Simulation summary

PBEsol run on Ba1 Sb1 Y1 (P4/nmm) finished: single-crystal elastic constant C33 = 39.52 GPa, single-crystal elastic constant C44 = 5.30 GPa, direction-averaged ωp = 1.773 eV, basal-plane Drude plasma energy ħω_p = 1.879 eV, directionally averaged resistivity–mean free path product = 30.26 10⁻¹⁶ Ω m², ρλ perpendicular to the c-axis = 29.22 10⁻¹⁶ Ω m²
SevenNet-l3i5 (machine-learned potential) run on Bi2 Cd1 O6 Pb1 (R3) finished: G_VRH = 24.05 GPa, Young's modulus (Voigt–Reuss–Hill average) = 65.77 GPa, single-crystal elastic constant C11 = 144.1 GPa, single-crystal elastic constant C12 = 100.7 GPa, single-crystal elastic constant C13 = 52.90 GPa, single-crystal elastic constant C33 = 90.35 GPa
SCAN run on Al2 In1 Li3 Te6 (I-4) (remark: doubtful: it includes the strain energy of another functional's geometry) finished: E_f = -0.78 eV/atom
HSE06 run on Ag1 As1 Ba2 (Fm-3m) finished: calculated Eg^dir = 0.871 eV
MGGAC run on As4 Ga1 In4 Sb1 (R3m) finished: hole effective mass mh* harmonically averaged over directions = 0.174 m₀
r²SCAN run on CaAuInGa (C2/m), at 4.5 GPa finished: density of states within about 0.2 eV of the Fermi energy = 0.284 states/eV per atom
PET-MAD-S 1.6 (machine-learned potential) run on SrIn4 (I4/mmm) finished: mean atomic volume = 29.0 Å³ per atom
rev-vdW-DF2 run on As1 Au1 Sb1 (P3m1) finished: lowest Γ-point phonon frequency excluding acoustic modes (imaginary reported as negative) = 58.79 cm⁻¹